Computed values

* copper aluminate(001) (I4_1/amd): r2SCAN+U (remark: may be polar) γ_surf 1.48 J/m²
* hcp xenon(11-20) (P6_3/mmc): r2SCAN+rVV10 γ_surf 0.08 J/m²
* Pb2TeI2 (R-3m), (0001) surface: r2SCAN+rVV10 γ_surf 0.10 J/m²
* cadmium silicon phosphide(302) (P4_12_12): r2SCAN+rVV10 γ_surf 0.85 J/m²
* Cs5B2C4(010) (C222_1): r2SCAN+rVV10 γ_surf 0.09 J/m²
* Cd3TeSe2(100) (I-4m2): r2SCAN+rVV10 γ_surf 0.43 J/m²
* Re-Ni-Ir compound Re3Ni2Ir (Pmma), (100) face, spin-unpolarized: r²SCAN γ_surf 2.81 J/m²
* X2-scandium oxyorthosilicate(10-1): r²SCAN γ_surf 1.01 J/m²
* fct CoPt(100): r²SCAN γ_surf 2.20 J/m²
* NiRh3Pt2 (P4/mmm), (001) surface: r²SCAN γ_surf 2.39 J/m²
* Si15BC16 (Cm), (001) surface: r²SCAN (remark: may be polar) γ_surf 3.68 J/m²
* KCuSnTe2 (Pnma), (011) surface: r2SCAN+rVV10 γ_surf 0.30 J/m²
* sodium silver hafnium telluride NaAg3HfTe4 (P-43m), (100) face: r²SCAN (remark: may be polar) γ_surf 0.66 J/m²
* TlSe-type In0.5Ga0.5Te(110): r2SCAN+rVV10 γ_surf 0.29 J/m²
* platinum gallium silicide PtGaSi (R-3m), (0001) face: r²SCAN γ_surf 1.01 J/m²
* Ti2FeCo3GaGe(01-18) (R3m): r²SCAN γ_surf 2.15 J/m²